Computed values

| formula | symmetry | case | method | remark | result |
|---|---|---|---|---|---|
| BaCuPS4 | I-4 | neutral missing copper atom (v_{Cu}), 28-atom cell | r2SCAN | - | mean outward displacement of first-shell atoms from the defect site -0.046 Å; greatest distance moved by any host atom 1.227 Å |
| NaMg15C24 | Cm | - | r2SCANh | - | computed HOMO-LUMO energy gap ΔEHL 0.000 eV |
| Mg2RuGa | P63/mmc | (10-10) surface, 14.9 Å film | PET-OMAD-S (machine-learned potential) | - | γ_surf 1.55 J/m2 |
| Nb4Mo3Ir | Pmmm | - | r2SCAN | - | atomic volume 16.6 A^3/atom |
| fergusonite LuTaO4 | C2/c | lithium substitutional on tantalum (Li_{Ta}), 1 in 4 | HSE06 | - | unit cell dimension a 6.936 Å; lattice constant b 10.99 Å; c-axis length 4.965 Å; avg. dopant–NN distance (4 neighbors) 2.045 Å; lattice volume change on a per-atom basis 1.744 % |
| SrAuAg2 | R3m | Pd substituting for Ag (10-fold site), 1 in 16 | r2SCAN | - | electronic DOS in a window of about ±0.4 eV centered on the Fermi energy 0.317 states/eV per atom |
| CaWO4 | P2/c | silver substitutional on calcium (Ag_{Ca}), 1 in 4 | LDA | doubtful: the moment doesn't fit the electron count, so bands are partly filled on this k-mesh | net spin magnetic moment per cell 0.667 μ_B; largest local magnetic moment (spin contribution) 0.269 μ_B |
| Cd4Zn2S3Te3 | P3m1 | neutral oxygen in an interstitial position (O_{i}), 36-atom cell, from the pure elements | SevenNet-0 (machine-learned potential) | - | formation energy -0.33 eV |